DFT results

[r2SCAN meta-GGA] KSi (space group P-43n): conduction-band effective mass = 0.91 m_e
[r2SCAN+rVV10] C9H5NO3 (space group Pbcn): conduction-band effective mass = 3.50 m_e
[r2SCAN+rVV10] NdLaH₂I₄ (space group No. 187): conduction-band effective mass = 1.90 m_e
[r2SCAN+rVV10] K2ZrS3 (space group Cmcm): conduction-band effective mass = 0.78 m_e
[r2SCAN meta-GGA] KPH₂S₂ (space group No. 15): conduction-band effective mass = 0.84 m_e
[r2SCAN+U] SrMn₂P₂O₈ (space group No. 148): conduction-band effective mass = 0.48 m_e
[r2SCAN meta-GGA] LiSr₂C₃H (space group No. 127): conduction-band effective mass = 0.93 m_e
[r2SCAN meta-GGA] AmCaBa₂O₆ (space group No. 14): conduction-band effective mass = 20.00 m_e
[r2SCAN meta-GGA] RhGeTe (space group P21/c): conduction-band effective mass = 0.37 m_e
[r2SCAN+rVV10] BeCN₂ (space group No. 8): conduction-band effective mass = 1.10 m_e
[r2SCAN meta-GGA] Ga₂Mg₂CaN₄ (space group No. 8): conduction-band effective mass = 0.23 m_e
[r2SCAN+U] NiCdCs₂F₆ (space group No. 225): conduction-band effective mass = 0.56 m_e